formula & space group & functional & result \\
\hline
orthorhombic Pd5Lu3 & #63 & DFT (r2SCAN) & Lu 5d PDOS per atom integrated over occupied states 1.9; occupied Lu 5d band centre relative to EF -3.02 eV; Lu 4f PDOS per atom integrated over occupied states 14; occupied Lu 4f band centre relative to EF -5.07 eV; Pd 4d PDOS per atom integrated over occupied states 9.3; occupied Pd 4d band centre relative to EF -3.43 eV \\
tetragonal FeRb2Cl4 & #139 & r²SCAN+U+rVV10 & Rb 4p PDOS per atom integrated over occupied states 6.0; normalized first moment of the occupied Rb 4p projected density of states about the VBM -9.64 eV; Fe 3d PDOS per atom integrated over occupied states 6.2; normalized first moment of the occupied Fe 3d projected density of states about the VBM -3.52 eV; Cl 3p PDOS per atom integrated over occupied states 5.7; normalized first moment of the occupied Cl 3p projected density of states about the VBM -2.29 eV \\
orthorhombic AuCa2Ge3 & #70 & DFT (r2SCAN) & Au 5d PDOS per atom integrated over occupied states 9.7; occupied Au 5d band centre relative to EF -5.54 eV; Ge 4s PDOS per atom integrated over occupied states 1.4; occupied Ge 4s band centre relative to EF -9.28 eV; Ge 4p PDOS per atom integrated over occupied states 3.4; occupied Ge 4p band centre relative to EF -3.31 eV \\
orthorhombic Ga5Co3Sc2 & #72 & DFT (r2SCAN) & Ga 4p PDOS per atom integrated over occupied states 2.4; occupied Ga 4p band centre relative to EF -3.43 eV \\
C6H13O3P & P21/m & r²SCAN+rVV10 & C 2p PDOS per atom integrated over occupied states 3.1; normalized first moment of the occupied C 2p projected density of states about the VBM -3.06 eV; H 1s PDOS per atom integrated over occupied states 0.7; normalized first moment of the occupied H 1s projected density of states about the VBM -3.75 eV; P 3p PDOS per atom integrated over occupied states 1.3; normalized first moment of the occupied P 3p projected density of states about the VBM -5.49 eV \\
monoclinic ZnIr2Ca8 & #8 & DFT (r2SCAN) & Ir 5d PDOS per atom integrated over occupied states 8.9; occupied Ir 5d band centre relative to EF -2.01 eV; Zn 3d PDOS per atom integrated over occupied states 10; occupied Zn 3d band centre relative to EF -7.18 eV \\
tetragonal AlIn4Zn3Ba2 & #115 & DFT (r2SCAN) & Ba 5p PDOS per atom integrated over occupied states 6.0; occupied Ba 5p band centre relative to EF -13.63 eV; Zn 3d PDOS per atom integrated over occupied states 10; occupied Zn 3d band centre relative to EF -7.36 eV; In 5s PDOS per atom integrated over occupied states 1.4; occupied In 5s band centre relative to EF -5.45 eV \\
tetragonal Au3PtBa2Ge4 & #115 & DFT (r2SCAN) & Ge 4s PDOS per atom integrated over occupied states 1.7; occupied Ge 4s band centre relative to EF -8.46 eV; Ge 4p PDOS per atom integrated over occupied states 3.1; occupied Ge 4p band centre relative to EF -3.17 eV \\